DFT results

| Formula | Functional | Remark | Vacuum work function of the electrode cleaved from the insulator [eV] | Unrelaxed work of separation [J/m^2] |
|---|---|---|---|---|
| a-HfSiO4–HfTi interface | r²SCAN | a learned potential made the glass | 3.45 | 3.36 |
| a-ZrO2–CoMn interface | r²SCAN | a learned potential made the glass | 4.13 | 2.24 |